Calculated properties

Calculations on triclinic NbMo$_{6}$S$_{8}$ [P1, #1] with PBEsol yield a G-modulus of 43 GPa and a modulus of elasticity in tension of 109 GPa. With r²SCAN, we obtain for monoclinic LiCaB$_{9}$ [C2/m, #12] an ε$_{elec}$ from r2SCAN of 7.43.